1. oxygen vacancy near the a-La₂O₃/a-HfO₂ interface, 5.4 Å into the amorphous HfO2 from interface 1, at a site bonded to 3 Hf: TASK (remark: one site in one model; a metastable level in HSE06; not converged with the cell's size; the same calculation in HSE06 missed its lab check) +1/0 CTL referenced to the VBM of amorphous La₂O₃ 3.22 eV